First-principles data

Calculations on the (101) surface of tetragonal lithium oxide in P42/mnm (t_film = 12.4 Å) with hybrid DFT (HSE06) yield a surface energy γ of 0.86 J m-2. With r2SCAN+SOC, we obtain for the (10-10) surface of hexagonal LaRh2 in P63/mmc (t_film = 13.9 Å) (remark: doubtful: it includes the strain energy of another functional's geometry) a surface energy γ of 1.49 J m-2. With PBEsol+SOC, we obtain for the (010) surface of NpPt in Cmcm (5.1 Å film) (remark: doubtful: differences from other cells or methods may come from unequal k-meshes, smearings or other settings) a surface energy γ of 1.29 J m-2. With DFT (r2SCAN), we obtain for the (101) surface of tetragonal FeIr3Ga2 in P4/mmm (t_film = 8.5 Å) (remark: doubtful: it includes the strain energy of another functional's geometry) a surface energy γ of 2.33 J m-2. With hybrid DFT (HSE06), we obtain for the (010) surface of monoclinic lithium metaplumbate in C2/c (t_film = 13.9 Å) a surface energy γ of 1.38 J m-2. Calculations on the (100) surface of tetragonal RuSn2 in I4/mcm (t_film = 15.9 Å) with MS-B86bl (remark: doubtful: it includes the strain energy of another functional's geometry) yield a surface energy γ of 1.21 J m-2. With DFT (PBEsol), we obtain for the (11-20) surface of rhombohedral GaAlP2 in R-3m (t_film = 3.8 Å) a surface energy γ of 0.83 J m-2. With SOGGA, we obtain for the (11-20) surface of trigonal La3GeS2 in P-3m1 (t_film = 10.6 Å) (remark: doubtful: it includes the strain energy of another functional's geometry) a surface energy γ of 1.12 J m-2. With SCAN+rVV10, we obtain for the (010) surface of orthorhombic In2SnMoO8 in Cmmm (t_film = 10.4 Å) (remark: doubtful: it includes the strain energy of another functional's geometry) a surface energy γ of 0.58 J m-2. Calculations on the (010) surface of orthorhombic TiTaNi2Si2 in Amm2 (t_film = 7.9 Å) with hybrid DFT (HSE06) (remark: doubtful: it includes the strain energy of another functional's geometry) yield a surface energy γ of 2.13 J m-2. With DFT (PBEsol), we obtain for the (10-10) surface of MgPb2Se3 in P-3m1 (7.2 Å film) a surface energy γ of 0.50 J m-2. With hybrid DFT (HSE06), we obtain for the (100) surface of tetragonal actinium oxybromide in P4/nmm (t_film = 6.4 Å) a surface energy γ of 0.70 J m-2. Calculations on the (010) surface of orthorhombic tellurium in P212121 (t_film = 4.2 Å) with WC (remark: doubtful: it includes the strain energy of another functional's geometry) yield a surface energy γ of 0.13 J m-2. With DFT (PBEsol), we obtain for the (010) surface of monoclinic Ca2PdAu in P21/m (t_film = 6.7 Å) a surface energy γ of 0.92 J m-2. With HISS, we obtain for the (10-10) surface of trigonal La2PdAl6 in P-3m1 (t_film = 10.5 Å) (remark: doubtful: it includes the strain energy of another functional's geometry) a surface energy γ of 0.97 J m-2. Calculations on the (010) surface of orthorhombic dicalcium manganate in Pbam (t_film = 9.2 Å) with PBEsol+U (remark: doubtful: it includes the strain energy of another functional's geometry) yield a surface energy γ of 1.78 J m-2. With SevenNet-0 (machine-learned potential), we obtain for the (100) surface of orthorhombic zinc metagermanate in Pnma (t_film = 5.1 Å) a surface energy γ of 0.65 J m-2. With hybrid DFT (HSE06), we obtain for the (010) surface of Ni2Cu13 in P-1 (10.7 Å film) (remark: doubtful: it includes the strain energy of another functional's geometry) a surface energy γ of 1.61 J m-2. With BLYP, we obtain for the (101) surface of Ti3FeIr2 in P4/mmm (5.6 Å film) (remark: doubtful: it includes the strain energy of another functional's geometry) a surface energy γ of 2.00 J m-2. With DFT (PBEsol), we obtain for the (110) surface of tetragonal Ti2WCu in P4/mmm (t_film = 6.7 Å) a surface energy γ of 2.39 J m-2. Calculations on the (101) surface of Ti5Te4 in I4/m (13.8 Å film) with DFT (r2SCAN) yield a surface energy γ of 1.18 J m-2. Calculations on the (100) surface of Ni2Ge3O8 in C2/m (14.1 Å film) with DFT (r2SCAN) yield a surface energy γ of 0.64 J m-2. With BLYP+D3, we obtain for the (100) surface of LiCl2 in P-1 (14.0 Å film) (remark: doubtful: it includes the strain energy of another functional's geometry) a surface energy γ of 0.27 J m-2. With DFT (r2SCAN), we obtain for the (110) surface of tetragonal La2AsTe in P4/mmm (t_film = 6.3 Å) a surface energy γ of 0.52 J m-2. Calculations on the (110) surface of monoclinic NaLiZnSe2 in C2/m (t_film = 11.4 Å) with DFT (PBEsol) yield a surface energy γ of 0.49 J m-2. Calculations on the (11-20) surface of BaSrPd2P2 in P-3m1 (4.1 Å film) with hybrid DFT (HSE06) (remark: doubtful: it includes the strain energy of another functional's geometry) yield a surface energy γ of 0.82 J m-2. Calculations on the (010) surface of monoclinic MgCd2Zn2S5 in Cm (t_film = 3.9 Å) with DFT (r2SCAN) yield a surface energy γ of 0.43 J m-2. Calculations on the (100) surface of monoclinic TiSiNbGe3 in C2 (t_film = 8.6 Å) with PET-OMat-S (machine-learned potential) yield a surface energy γ of 1.38 J m-2. With DFT (r2SCAN), we obtain for the (010) surface of monoclinic Co3PdNi6 in P21/m (t_film = 5.2 Å) a surface energy γ of 2.37 J m-2. With hybrid DFT (HSE06), we obtain for the (001) surface of monoclinic Hf4NO in P21/c (t_film = 14.0 Å) (remark: doubtful: it includes the strain energy of another functional's geometry) a surface energy γ of 2.70 J m-2. Calculations on the (010) surface of monoclinic HgZn3Te4 in Cm (t_film = 10.9 Å) with BEEF-vdW (remark: doubtful: it includes the strain energy of another functional's geometry) yield a surface energy γ of 0.23 J m-2. With r2SCAN+SOC, we obtain for the (010) surface of Sc5Bi in Cmmm (13.9 Å film) (remark: doubtful: it includes the strain energy of another functional's geometry) a surface energy γ of 1.50 J m-2.